We ran r2SCAN meta-GGA on TiRhAs (titanium rhodium arsenide) (Pnma) and found that its formation energy is -0.97 eV per atom.

When PtIn₃₂As₇P₂₄ (Cmm2) is calculated with r²SCAN+rVV10, the formation energy is -0.32 eV per atom.

We ran r²SCAN+rVV10 on Cu (Pm-3m) (no spin) and found that its formation energy is 0.04 eV per atom.

We ran r2SCAN meta-GGA on intermetallic Zr₂Au₃ (P4/nmm) and found that its formation energy is -0.63 eV per atom.

We ran r²SCAN+rVV10 on SnC₆P₂H₁₈Cl₄ (P2₁/c) and found that its formation energy is -0.42 eV per atom.

When Mo3N2 (C2/m) is calculated with r2SCAN meta-GGA, the formation energy is -0.40 eV per atom.

When SrSbF₅ (Pbcm) is calculated with r2SCAN meta-GGA, the formation energy is -3.27 eV per atom.

We ran r2SCAN meta-GGA on 5H-BaVO₃ and found that its formation energy is -2.97 eV per atom.